Ag3TaSeTe3 (space group R3m)
functional: MVS
effective mass of electrons: 0.46 m₀

TiMoGe (space group Pnma)
functional: DFT (r2SCAN)
first-shell Ti bond distance (max.): 3.053 Å